Simulation summary

Within PET-OMAD-S (machine-learned potential), a neutral Sb interstitial (Sb_i) in Ge2BiSb3Te8 in No. 8 (42-atom cell, from the pure elements) (remark: doubtful: it includes the strain energy of another functional's geometry) is found to have an E_f of 1.04 eV.